First-principles data

formula; space group; theory; energy of formation [eV/atom]
CsTiICl2; P4/mmm; SevenNet-l3i5 (machine-learned potential); -1.41
Mg2ZnCl6; C2/m; PET-OMat-S+D3(BJ) (machine-learned potential); -1.88